DFT results

crystal, space group, theory, mean distance from In to its 6 nearest neighbours [Å]
Fe9Al7In5, P1, PBEsol, 2.674